First-principles data

Task: estimate the rev-vdW-DF2 with spin-orbit coupling result for a 5-layer stack of MoS2 in AbA CaC BcB AbA BaB stacking (sites lettered from the bottom, anions in capitals) (remark: not checked against measurements).
Answer: ΔV (electrostatic potential averaged over atomic sites, layer 2 − layer 1, counted from the bottom) 71.3 mV, ΔV (electrostatic potential averaged over atomic sites, layer 3 − layer 2, counted from the bottom) 63.2 mV, ΔV (electrostatic potential averaged over atomic sites, layer 4 − layer 3, counted from the bottom) 61.5 mV and ΔV (electrostatic potential averaged over atomic sites, layer 5 − layer 4, counted from the bottom) -9.0 mV

Q: What does optB86b-vdW give for a 3-layer WS2 slab with the stacking sequence AbA BcB AbA (anion positions in capital letters, lowest atomic plane first) (remark: not checked against measurements)?
A: The ΔV (electrostatic potential averaged over atomic sites, layer 2 − layer 1, counted from the bottom) is -48.7 mV and the ΔV (electrostatic potential averaged over atomic sites, layer 3 − layer 2, counted from the bottom) is 48.7 mV.

Task: estimate the HSE06 on r2SCAN+rVV10 geometries result for a 4-layer stack of WSe2 in AbA BcB CbC BcB stacking (sites lettered from the bottom, anions in capitals) (remark: not checked against measurements).
Answer: ΔV (electrostatic potential averaged over atomic sites, layer 2 − layer 1, counted from the bottom) -37.1 mV, ΔV (electrostatic potential averaged over atomic sites, layer 3 − layer 2, counted from the bottom) -0.6 mV and ΔV (electrostatic potential averaged over atomic sites, layer 4 − layer 3, counted from the bottom) -7.6 mV